Calculated properties

According to r2SCAN+U, MgCd2FeSn2O8 (Pmc21) has a density of 6.87 g/cm³ and an energy above competing phases of 64 meV/atom. At the r2SCAN+U level, Zn₁₁CoMo₁₂O₄₈ (No. 5) shows a density of 1.77 g/cm³ and an energy above competing phases of 60 meV/atom. At the r2SCAN+rVV10 level, ZrMoO5 (P-1) shows a density of 5.19 g/cm³ and an energy above competing phases of 41 meV/atom. According to r2SCAN+rVV10, AgAu2BiO (P4/nmm) has a density of 14.01 g/cm³, an energy above competing phases of 208 meV/atom, a cohesive energy of 3.52 eV/atom and a states at Fermi level of 0.25 per eV per atom. According to r2SCAN, PdHf2O6 (C2/c) has a density of 9.30 g/cm³, an energy above competing phases of 117 meV/atom and a cohesive energy of 6.33 eV/atom. At the r2SCAN level, BaW₂O₇ (No. 14) shows a density of 7.46 g/cm³, an energy above competing phases of 35 meV/atom and a cohesive energy of 6.40 eV/atom. At the r2SCAN level, Al2SiO5 (C2/m) shows a density of 3.63 g/cm³, an energy above competing phases of 159 meV/atom and a cohesive energy of 6.30 eV/atom. As measured, Al2SiO5 (andalusite, Pnnm) has a density of 3.1426 g/cm³ (from X-ray cell). At the r2SCAN level, Sr₇Sc₆TiO₁₈ (No. 148) shows a density of 4.46 g/cm³, an energy above competing phases of 62 meV/atom and a cohesive energy of 6.33 eV/atom. At the r2SCAN+U+rVV10 level, Bi2NiHfO6 (P21/c) shows a density of 9.47 g/cm³ and an energy above competing phases of 63 meV/atom. At the r2SCAN level, MnRhSi (Pnma) shows a density of 7.40 g/cm³, an energy above competing phases of -86 meV/atom, a cohesive energy of 5.17 eV/atom and a states at Fermi level of 0.27 per eV per atom. At the r2SCAN+rVV10 level, AlNbMoO7 (P21/m) shows a density of 4.60 g/cm³, an energy above competing phases of 78 meV/atom and a cohesive energy of 6.29 eV/atom. At the r2SCAN level, GdHfB₄ (No. 191) shows a density of 9.48 g/cm³, an energy above competing phases of 10 meV/atom, a cohesive energy of 6.67 eV/atom and a states at Fermi level of 0.19 per eV per atom. At the r2SCAN level, Ag₂InGe (No. 51) shows a density of 8.35 g/cm³, an energy above competing phases of 40 meV/atom, a cohesive energy of 3.01 eV/atom and a states at Fermi level of 0.22 per eV per atom. At the r2SCAN level, NiGe₃₅Si₄ (No. 82) shows a density of 5.06 g/cm³, an energy above competing phases of 64 meV/atom, a cohesive energy of 3.94 eV/atom and a states at Fermi level of 0.20 per eV per atom. At the r2SCAN level, B2 ScPt (No. 221) shows a density of 11.25 g/cm³, a cohesive energy of 6.15 eV/atom and a states at Fermi level of 0.542 per eV per atom. At the r2SCAN+rVV10 level, AgZn₃ScSe₅ (No. 156) shows a density of 5.58 g/cm³, an energy above competing phases of 24 meV/atom and a cohesive energy of 3.58 eV/atom. At the r2SCAN level, Be₆P₃N (No. 2) shows a density of 2.38 g/cm³, an energy above competing phases of 149 meV/atom and a cohesive energy of 4.18 eV/atom. At the r2SCAN level, GdBeC2 (P42/mbc) shows a density of 7.13 g/cm³, an energy above competing phases of 153 meV/atom, a cohesive energy of 5.94 eV/atom and a states at Fermi level of 0.23 per eV per atom. According to r2SCAN+rVV10, NbNF2 (P21/c) has a density of 5.10 g/cm³, an energy above competing phases of 1 meV/atom and a cohesive energy of 5.81 eV/atom. According to r2SCAN+rVV10, MoMnSb2 (Cm) has a density of 7.46 g/cm³, an energy above competing phases of 61 meV/atom, a cohesive energy of 3.83 eV/atom and a states at Fermi level of 0.42 per eV per atom. According to r2SCAN, Hf2Ta4VW6 (R-3m) has a density of 16.14 g/cm³, a cohesive energy of 7.53 eV/atom and a states at Fermi level of 0.456 per eV per atom. According to r2SCAN+U+rVV10, Co₃TeO₅ (No. 139) has a density of 6.38 g/cm³, an energy above competing phases of 281 meV/atom and a states at Fermi level of 0.24 per eV per atom. At the r2SCAN level, Hf2Mn4Zn3C3 (C2/m) shows a density of 8.95 g/cm³, a cohesive energy of 4.75 eV/atom and a states at Fermi level of 0.104 per eV per atom. According to r2SCAN+rVV10, Y2PtO5 (Pbam) has a density of 8.31 g/cm³, an energy above competing phases of 44 meV/atom and a cohesive energy of 6.39 eV/atom.